α-nickel orthosilicate by r2SCAN+U+rVV10 => D_calc 4.94 g/cm³, energy above the convex hull of competing phases 10 meV/atom; vs measured: density 4.921 g/cm³ (olivine, from X-ray cell)
orthorhombic copper cadmium germanium selenide (Pmn21, orthorhombic) by r²SCAN => ΔHf -0.41 eV per atom
V4As3 (C2/m) by PBEsol => net magnetization 0.00 μB/atom
orthorhombic Bi3NbO7 (C2221, orthorhombic) by HSE06 => calculated Eg 3.09 eV
orthorhombic LaSbS3 (Pnma, orthorhombic) by r2SCAN+rVV10 => net magnetization 0.00 μB/atom
trigonal tellurium, copper in an interstitial position by a hydrogen-like model (on r2SCAN+rVV10's band mass) (remark: a hydrogen-like estimate) => depth of the donor charge transition level from the CBM 0.00 eV, deepest defect transition level, from the nearer of the VBM and CBM 0.00 eV
tetragonal Zr4AlSi (I422, tetragonal) by r²SCAN => bulk modulus B 117 GPa
rhombohedral Y16Zr15TiO56 (R-3m, rhombohedral) by r²SCAN => net magnetization 0.00 μB/atom
Cu13Ge2 (C2/m) by r²SCAN => D_calc 9.02 g/cm³, energy above the convex hull of competing phases 12 meV/atom, E_coh 3.88 eV per atom, DOS at the Fermi level 0.28 per eV per atom
Er2PtS (Cmcm), neutral S vacancy, S-rich by r²SCAN => E_form 4.97 eV
fluorite cadmium fluoride by r²SCAN => net magnetization 0.00 μB/atom
tetragonal Cr3Ni12Zn (P4/mmm, tetragonal) by PBEsol => bulk modulus B 223 GPa
3C-silicon carbide by r²SCAN => D_calc 3.22 g/cm³, energy above the convex hull of competing phases -299 meV/atom, E_coh 6.44 eV per atom; vs measured: density 3.19 g/cm³ (β, polycrystal, CVD, 99.4% dense, 0.05 um grains), cohesive energy 1185 kJ/mol (zinc blende)
Pd2SnBi (Pmmn) by r²SCAN => net magnetization 0.00 μB/atom
Cd4BeSe5 (I-4) by G₀W₀@r2SCAN (with r2SCAN's spin-orbit coupling added) => calculated G0W0+SOC direct–fundamental gap difference 0.00 eV
triclinic CuTi4V7O28 (P1, triclinic) by r²SCAN => V/N 15.7 Å³/atom
monoclinic Ca2V3O8 (C2/m, monoclinic) by r²SCAN => elongation of the Wulff polyhedron 1.35, degree of flatness of the equilibrium particle shape 1.03, percentage of total facet area from the dominant form in the equilibrium morphology 42 %, area-weighted mean surface energy from the Wulff construction 0.73 J m-2, formation energy of a 5 nm nanoparticle -2.853 eV per atom, sphericity of the Wulff shape 0.90
cubic Y16Zn7PdS32 (P-43m, cubic), (100)-oriented surface by r²SCAN => E_vac − EF 5.50 eV
LuGaO3 (P63cm) by r²SCAN => D_calc 8.23 g/cm³, energy above the convex hull of competing phases 12 meV/atom, E_coh 6.13 eV per atom; vs measured: LuGaO3 (phase not stated): density 8.8 g/cm³
TlBC4N4 (I41/a), (101) surface by r²SCAN => ionization energy 7.93 eV
tetragonal ScZr2In (P4/mmm, tetragonal), (100)-oriented surface by r2SCAN+rVV10 => surface energy σ 1.70 J m-2
In2SiS4 (C2/m) by r²SCAN => ΔHf -0.46 eV per atom
rhombohedral silver triflate (R-3, rhombohedral) by r2SCAN+rVV10 => net magnetization 0.00 μB/atom
skutterudite Sn3Ir2Se3, (10-11)-oriented surface by r2SCAN+rVV10 => E_vac − EF 4.58 eV
tetragonal Ta2Ga (P42/mnm, tetragonal) by r²SCAN => modulus of rigidity (G) 105 GPa, Young's modulus of elasticity 266 GPa
CaAcIn (P63/mmc) by r²SCAN => net magnetization 0.00 μB/atom
tetragonal PrFeSi (P4/nmm, tetragonal) by r²SCAN (remark: 4f levels left out) => calculated Eg 0.00 eV
tetragonal TiCdAl2 (P4/mmm, tetragonal), (100)-oriented surface by r²SCAN => surface energy σ 1.52 J m-2
cubic Zr7Pd16Ga8Po (Fm-3m, cubic) by PBEsol => V/N 16.4 Å³/atom
rhombohedral Li2Cd2O3 (R-3m, rhombohedral) by r²SCAN => bulk modulus B 122 GPa
MgTa2N3 (P63/mcm) by LDA => bulk modulus B 311 GPa
Zr8C4O3 (C2/m) by r²SCAN => net magnetization 0.00 μB/atom